{"compound": "Sc2Sb2SeS", "space_group": "P4mm", "method": "r2SCAN meta-GGA", "enthalpy of mixing ΔH_mix from the P4/nmm end members ScSbS and ScSbSe [meV/atom]": 8.564}